Computed values

At the DFT (r2SCAN) level, IrNi2Y6 in Immm, orthorhombic shows a shortest Ni–Ni bond length of 2.21 Å, a dNN(Y–Ni) of 2.70 Å and a dNN(Y–Ir) of 2.88 Å. According to DFT (r2SCAN), Al4GeIr in I41/amd, tetragonal has a density of states at the Fermi level of 0.29 per eV per atom. At the r²SCAN+rVV10 level, CeCl4Cs2F2 in C2/m, monoclinic shows a chlorine 3p occupation number per atom of 5.5, a normalized first moment of the occupied Cl 3p projected density of states about the VBM of -0.71 eV, a fluorine 2p occupation number per atom of 5.4 and a normalized first moment of the occupied F 2p projected density of states about the VBM of -2.64 eV. At the hybrid DFT (HSE06) level, Ruddlesden–Popper Cd2F7K3 shows a calculated band gap Eg of 5.56 eV. At the r²SCAN+rVV10 level, BrClHPu in R3m, rhombohedral shows a density-of-states mass of conduction electrons of 23 mₑ, an effective density of states in the conduction band at 300 K of 2.7e+21 cm⁻³, a separation between the lowest conduction band and the next one of the same spin of 0.00 eV, a hole effective mass of 34 mₑ, a valence-band density-of-states effective mass of 18 mₑ and an effective density of states in the valence band at 300 K of 1.9e+21 cm⁻³. At the r²SCAN+rVV10 level, EuAl2Cl8 in P2/c shows an unsigned quadrupole coupling constant (QCC) of Al of 2.03 MHz and a highest NQR transition frequency for Al of 0.591 MHz. According to DFT (r2SCAN), Co6LaY2 in P6/mmm, hexagonal has a cobalt 3d occupation number per atom of 7.8 and a centroid of the occupied Co 3d PDOS (EF = 0) of -2.36 eV. At the DFT (r2SCAN) level, Ge2Ni9Si in P4/mmm, tetragonal shows an optical absorption per unit volume of a small spherical particle in water between 400 and 700 nm of 17 μm²/μm³ and an optical absorption per unit volume of a small spherical particle in water between 700 and 1350 nm of 2.2 μm²/μm³. According to r²SCAN+U+rVV10, Br2I2K2Ni in Fmmm, orthorhombic has a ΔHf of -1.12 eV atom⁻¹. According to DFT (r2SCAN), Ag2ZnSiO4 in Pc has a band-gap shift per unit pressure of 7.2 meV/GPa, a calculated slope of Eg versus the natural logarithm of volume of -0.78 eV, a calculated hydrostatic deformation potential of the lowest direct gap (dE/d ln V) of -1.61 eV and an incompressibility K of 109 GPa. According to DFT (r2SCAN), AuBa2Zn5 in Cmcm, orthorhombic has an unscreened Drude plasma energy of 2.97 eV, a smallest principal Drude plasma energy ħω_p of 2.26 eV, a lowest plasmon frequency of 9.68 eV, a negative of the ratio of the real to the imaginary part of the permittivity at 633 nm of 0.91, a solar absorptance of an opaque sample of 32 % and a daylight transmission at 10 nm thickness of 32 %. According to DFT (r2SCAN), Na2CdGe2S6 in Cc has a ΔHf of -0.82 eV atom⁻¹. At the DFT (r2SCAN) level, Ca2Ga2In3 in C2/m, monoclinic shows an average Bader charge of Ca of 1.35 e, an average Bader charge of In of -0.38 e and an average Bader charge of Ga of -0.78 e. At the DFT (r2SCAN) level, AsCoTa4 in I422, tetragonal shows an atomic volume of 15.9 A^3/atom. According to DFT (r2SCAN), CLaRu2Si in Cmcm, orthorhombic has an interband part of Im ε(ω) at a photon energy of 0.5 eV of 59, an interband part of Im ε(ω) at a photon energy of 0.75 eV of 30, an interband part of Im ε(ω) at a photon energy of 1 eV of 26, an interband part of Im ε(ω) at a photon energy of 1.25 eV of 24, an interband part of Im ε(ω) at a photon energy of 1.5 eV of 22 and an interband part of Im ε(ω) at a photon energy of 2 eV of 19. At the DFT (r2SCAN) level, CoFe2Ni8 in C2/m, monoclinic shows an iron site moment of 3.08 μB and a cobalt site moment of 1.89 μB.